crystal	symmetry	case	method	remark	result
zircon-type HfSiO<sub>4</sub>	-	silicon–hydrogen defect pair (Si<sub>Hf</sub>–H<sub>i</sub>), defect charge of +1	DFT (r2SCAN)	such values missed their lab check, which had only other elements	initial-state Hf 4f binding-energy shift from the perfect crystal (one atom 3.3 Å from the defect's centre) 0.15 eV
monoclinic HfO<sub>2</sub>	P2<sub>1</sub>/c	sulfur–strontium defect pair (S<sub>O</sub>–Sr<sub>Hf</sub>), net charge +2, at the O lattice position having 3 Hf atoms 2.04 to 2.14 Å away	DFT (r2SCAN)	such values missed their lab check, which had only other elements	initial-state Hf 4f binding-energy shift from the perfect crystal (one atom 2.6 Å from the defect's centre) 0.57 eV; initial-state Hf 4f binding-energy shift from the perfect crystal (one atom 3.3 Å from the defect's centre) 0.38 eV; initial-state Hf 4f binding-energy shift from the perfect crystal (one atom 3.5 Å from the defect's centre) 0.38 eV; initial-state Hf 4f binding-energy shift from the perfect crystal (one atom 3.7 Å from the defect's centre) 0.63 eV